Simulation summary

SevenNet-l3i5 (machine-learned potential) predicts that a chlorine substitutional on oxygen (Cl(O)) (site 1 of 3) in ruthenium(IV) oxide (space group C2/m) (1 out of 24) has a substitutional energy of 1.66 eV.